{"formula": "MnCoGe(0 1 0)", "sg": "#62", "case": "film 7.4 angstroms in thickness", "xc": "PBEsol", "surface formation energy [J m⁻²]": 2.18}
{"formula": "Sc4InAlN6", "sg": "#25", "xc": "r2SCAN", "a-axis lattice constant [angstrom]": 3.153, "unit-cell parameter b [angstrom]": 4.492, "c-axis lattice parameter [angstrom]": 9.423}
{"formula": "Ca6S5", "sg": "C2/m", "case": "(010) surface, 17.9 Å film", "xc": "WC", "theoretical Eg (direct) [eV]": 0.389}
{"formula": "Ba3Ca", "case": "(110) film, about 14 Å thick, with Sr for the outermost Ba", "xc": "PBEsol", "workfunction [eV]": 2.56}
{"formula": "Ti2TaCo3", "sg": "#123", "xc": "EAM (force field)", "remark": "doubtful: it relaxed to a cell whose proportions differ from the given one's by over 8%", "elastic constant C44 [GPa]": 103.3, "νH": 0.360, "polycrystalline longitudinal elastic wave velocity vl [km s⁻¹]": 4.786, "polycrystalline transverse sound velocity [km s⁻¹]": 2.239, "ΘD (elastic) [K]": 310.7}
{"formula": "cubic Ti2C", "case": "point defect As_Ti, 1 of 32 replaced", "xc": "r2SCAN", "substitutional energy [eV]": 3.06}
{"formula": "B4PAsSb2", "sg": "#25", "case": "point defect P_i^×, 64-atom supercell", "xc": "r2SCAN", "largest host-atom relaxation distance [angstrom]": 1.024}
{"formula": "trirutile LiNbWO6(1 0 0)", "case": "film 7.0 angstroms in thickness", "xc": "r2SCAN+rVV10", "electron affinity (EA) [eV]": 4.89}